DFT results

[WC] Cs3RbGa4S8 [C2, no. 5] (remark: doubtful: it includes the strain energy of another functional's geometry): mixing enthalpy with respect to C2/c CsGaS2 and C2/c RbGaS2 = 1.292 meV atom⁻¹